Calculated properties

Q: What does r2SCAN+U give for CaCrGe2O6 in P21/c?
A: The chromium 3d occupation number per atom is 4.4, the Cr 3d-band center vs. VBM (occupied states) is -1.85 eV, the germanium 4s occupation number per atom is 0.6, the Ge 4s-band center vs. VBM (occupied states) is -10.11 eV, the germanium 4p occupation number per atom is 1.0 and the Ge 4p-band center vs. VBM (occupied states) is -7.10 eV.

Task: estimate the r2SCAN+rVV10 result for BiInS2 in R-3m.
Answer: bismuth 6s occupation number per atom 2.0, centre of gravity of the occupied Bi 6s states with respect to the Fermi energy -10.80 eV, bismuth 6p occupation number per atom 2.7, centre of gravity of the occupied Bi 6p states with respect to the Fermi energy -2.77 eV, indium 5s occupation number per atom 0.9 and centre of gravity of the occupied In 5s states with respect to the Fermi energy -7.08 eV

Q: What does r2SCAN give for LaCuSnS3 in Pnma?
A: The lanthanum 5d occupation number per atom is 1.8, the lanthanum 4f occupation number per atom is 0.2, the La 4f-band center vs. VBM (occupied states) is -1.92 eV, the copper 3d occupation number per atom is 9.7, the Cu 3d-band center vs. VBM (occupied states) is -2.11 eV and the tin 5s occupation number per atom is 1.9.

Task: estimate the r2SCAN+U+rVV10 result for Rb2NiBr2Cl4 in I4/mmm.
Answer: chlorine 3p occupation number per atom 5.5 and Cl 3p-band center vs. VBM (occupied states) -2.09 eV

Q: What does r2SCAN give for CuSbSe in P213?
A: The copper 3d occupation number per atom is 9.6, the centre of gravity of the occupied Cu 3d states with respect to the Fermi energy is -3.62 eV, the antimony 5s occupation number per atom is 1.9, the centre of gravity of the occupied Sb 5s states with respect to the Fermi energy is -9.45 eV, the antimony 5p occupation number per atom is 3.1 and the centre of gravity of the occupied Sb 5p states with respect to the Fermi energy is -3.73 eV.

Task: estimate the r2SCAN+rVV10 result for Tl3Bi2NpTe6 in C2/m.
Answer: thallium 6s occupation number per atom 1.9, Tl 6s-band center vs. VBM (occupied states) -5.09 eV, thallium 6p occupation number per atom 1.1, bismuth 6s occupation number per atom 2.0, Bi 6s-band center vs. VBM (occupied states) -11.04 eV and bismuth 6p occupation number per atom 2.5

Task: estimate the r2SCAN result for Ta4AlSiC2 in P-6m2.
Answer: tantalum 5d occupation number per atom 4.0, centre of gravity of the occupied Ta 5d states with respect to the Fermi energy -3.70 eV, aluminum 3p occupation number per atom 2.2, centre of gravity of the occupied Al 3p states with respect to the Fermi energy -3.42 eV, silicon 3p occupation number per atom 2.8 and centre of gravity of the occupied Si 3p states with respect to the Fermi energy -3.86 eV

Task: estimate the r2SCAN+rVV10 result for LaZrSe3 in C2/m.
Answer: lanthanum 5d occupation number per atom 1.9, lanthanum 4f occupation number per atom 0.2, centre of gravity of the occupied La 4f states with respect to the Fermi energy -2.61 eV, zirconium 4d occupation number per atom 2.8, selenium 4p occupation number per atom 4.5 and centre of gravity of the occupied Se 4p states with respect to the Fermi energy -3.59 eV

Q: What does r2SCAN give for LaMgAu4Ga2 in R-3m?
A: The lanthanum 5d occupation number per atom is 2.1, the centre of gravity of the occupied La 5d states with respect to the Fermi energy is -2.64 eV, the lanthanum 4f occupation number per atom is 0.2, the centre of gravity of the occupied La 4f states with respect to the Fermi energy is -2.26 eV, the gold 5d occupation number per atom is 9.6 and the centre of gravity of the occupied Au 5d states with respect to the Fermi energy is -5.02 eV.

Task: estimate the r2SCAN+rVV10 result for Rb2CuP in Cmcm.
Answer: rubidium 4p occupation number per atom 6.0, Rb 4p-band center vs. VBM (occupied states) -12.44 eV, copper 3d occupation number per atom 9.8, Cu 3d-band center vs. VBM (occupied states) -2.18 eV, phosphorus 3p occupation number per atom 4.7 and P 3p-band center vs. VBM (occupied states) -1.72 eV

Q: What does r2SCAN give for Ni14SnSb in P4/mmm?
A: The nickel 3d occupation number per atom is 8.8, the centre of gravity of the occupied Ni 3d states with respect to the Fermi energy is -2.19 eV, the tin 5s occupation number per atom is 1.4, the centre of gravity of the occupied Sn 5s states with respect to the Fermi energy is -8.88 eV, the tin 5p occupation number per atom is 3.1 and the centre of gravity of the occupied Sn 5p states with respect to the Fermi energy is -4.70 eV.

Q: What does r2SCAN give for DyIr2Si2 in P4/nmm?
A: The dysprosium 5d occupation number per atom is 2.1, the centre of gravity of the occupied Dy 5d states with respect to the Fermi energy is -3.06 eV, the iridium 5d occupation number per atom is 8.1, the centre of gravity of the occupied Ir 5d states with respect to the Fermi energy is -3.52 eV, the silicon 3p occupation number per atom is 2.8 and the centre of gravity of the occupied Si 3p states with respect to the Fermi energy is -4.36 eV.

Task: estimate the r2SCAN+rVV10 result for Pd2IrTe6 in C2/m.
Answer: palladium 4d occupation number per atom 9.1, centre of gravity of the occupied Pd 4d states with respect to the Fermi energy -3.92 eV, iridium 5d occupation number per atom 8.1, centre of gravity of the occupied Ir 5d states with respect to the Fermi energy -2.86 eV, tellurium 5s occupation number per atom 1.9 and centre of gravity of the occupied Te 5s states with respect to the Fermi energy -11.59 eV

Task: estimate the r2SCAN result for La2MgPd3Ge4 in P-4m2.
Answer: germanium 4s occupation number per atom 1.4, centre of gravity of the occupied Ge 4s states with respect to the Fermi energy -8.60 eV, germanium 4p occupation number per atom 3.0 and centre of gravity of the occupied Ge 4p states with respect to the Fermi energy -2.78 eV

Task: estimate the r2SCAN result for Sc4Si2C in C2/m.
Answer: scandium 3d occupation number per atom 1.9, centre of gravity of the occupied Sc 3d states with respect to the Fermi energy -2.05 eV, silicon 3p occupation number per atom 3.2, centre of gravity of the occupied Si 3p states with respect to the Fermi energy -2.88 eV, carbon 2p occupation number per atom 3.5 and centre of gravity of the occupied C 2p states with respect to the Fermi energy -2.50 eV

Task: estimate the r2SCAN+rVV10 result for La3RuSb in Pnma.
Answer: antimony 5s occupation number per atom 1.5, centre of gravity of the occupied Sb 5s states with respect to the Fermi energy -9.30 eV, antimony 5p occupation number per atom 3.7 and centre of gravity of the occupied Sb 5p states with respect to the Fermi energy -2.55 eV

Task: estimate the r2SCAN result for Ba2InGa4Ge3 in P-4m2.
Answer: germanium 4p occupation number per atom 2.9 and centre of gravity of the occupied Ge 4p states with respect to the Fermi energy -3.37 eV

Q: What does r2SCAN+rVV10 give for C10H10N2S6 in P-1?
A: The sulfur 3p occupation number per atom is 4.0 and the S 3p-band center vs. VBM (occupied states) is -2.56 eV.

Q: What does r2SCAN+rVV10 give for Ca2Rh in I4/mmm?
A: The rhodium 4d occupation number per atom is 9.0 and the centre of gravity of the occupied Rh 4d states with respect to the Fermi energy is -1.87 eV.

Task: estimate the r2SCAN+U result for BaFe2(P2O7)F2 in Pmmn.
Answer: barium 5p occupation number per atom 6.0, Ba 5p-band center vs. VBM (occupied states) -11.70 eV, iron 3d occupation number per atom 6.2, Fe 3d-band center vs. VBM (occupied states) -3.14 eV, phosphorus 3p occupation number per atom 1.1 and P 3p-band center vs. VBM (occupied states) -7.10 eV

Q: What does r2SCAN give for La12ZnAl3 in P4/mmm?
A: The aluminum 3p occupation number per atom is 2.1 and the centre of gravity of the occupied Al 3p states with respect to the Fermi energy is -1.20 eV.

Task: estimate the r2SCAN result for FeRuPt6 in C2/m.
Answer: iron 3d occupation number per atom 6.4, centre of gravity of the occupied Fe 3d states with respect to the Fermi energy -3.96 eV, ruthenium 4d occupation number per atom 7.1, centre of gravity of the occupied Ru 4d states with respect to the Fermi energy -2.94 eV, platinum 5d occupation number per atom 8.9 and centre of gravity of the occupied Pt 5d states with respect to the Fermi energy -3.63 eV

Q: What does r2SCAN give for TaNbMo2B4 in Amm2?
A: The boron 2p occupation number per atom is 2.5 and the centre of gravity of the occupied B 2p states with respect to the Fermi energy is -5.13 eV.

Task: estimate the r2SCAN result for Ag4Zn3Ga4 in Pmmm.
Answer: gallium 4p occupation number per atom 2.3 and centre of gravity of the occupied Ga 4p states with respect to the Fermi energy -3.84 eV

Q: What does r2SCAN give for LaZn3Al in Cmme?
A: The lanthanum 5d occupation number per atom is 2.7, the centre of gravity of the occupied La 5d states with respect to the Fermi energy is -1.85 eV, the lanthanum 4f occupation number per atom is 0.1, the centre of gravity of the occupied La 4f states with respect to the Fermi energy is -1.44 eV, the zinc 3d occupation number per atom is 9.9 and the centre of gravity of the occupied Zn 3d states with respect to the Fermi energy is -7.28 eV.

Q: What does r2SCAN give for chalcopyrite InGaP2 in I-42d?
A: The indium 5s occupation number per atom is 1.0, the In 5s-band center vs. VBM (occupied states) is -5.95 eV, the indium 5p occupation number per atom is 1.7, the gallium 4s occupation number per atom is 1.0, the Ga 4s-band center vs. VBM (occupied states) is -7.20 eV and the gallium 4p occupation number per atom is 1.9.

Task: estimate the r2SCAN result for LiZnF4 in P21/c.
Answer: zinc 3d occupation number per atom 9.6, Zn 3d-band center vs. VBM (occupied states) -4.54 eV, fluorine 2p occupation number per atom 5.7 and F 2p-band center vs. VBM (occupied states) -1.76 eV

Task: estimate the r2SCAN result for Ba5Mg4In4 in I4/m.
Answer: barium 5p occupation number per atom 6.0, centre of gravity of the occupied Ba 5p states with respect to the Fermi energy -14.18 eV, indium 5s occupation number per atom 1.7, centre of gravity of the occupied In 5s states with respect to the Fermi energy -5.16 eV, indium 5p occupation number per atom 3.5 and centre of gravity of the occupied In 5p states with respect to the Fermi energy -1.15 eV

Q: What does r2SCAN give for Fe2Cu2Al3 in Cmmm?
A: The iron 3d occupation number per atom is 6.8, the centre of gravity of the occupied Fe 3d states with respect to the Fermi energy is -2.78 eV, the copper 3d occupation number per atom is 9.7, the centre of gravity of the occupied Cu 3d states with respect to the Fermi energy is -3.89 eV, the aluminum 3p occupation number per atom is 2.6 and the centre of gravity of the occupied Al 3p states with respect to the Fermi energy is -4.23 eV.

Task: estimate the r2SCAN result for Ca8MgCu2 in C2/m.
Answer: copper 3d occupation number per atom 9.9 and centre of gravity of the occupied Cu 3d states with respect to the Fermi energy -2.92 eV

Task: estimate the r2SCAN+rVV10 result for Ag2AlSbTe4 in I-4.
Answer: silver 4d occupation number per atom 9.9, Ag 4d-band center vs. VBM (occupied states) -4.26 eV, aluminum 3p occupation number per atom 1.8, antimony 5s occupation number per atom 2.0, Sb 5s-band center vs. VBM (occupied states) -9.19 eV and antimony 5p occupation number per atom 2.7

Task: estimate the r2SCAN result for CaPbMo2O8 in P-3m1.
Answer: oxygen 2p occupation number per atom 4.8 and O 2p-band center vs. VBM (occupied states) -2.03 eV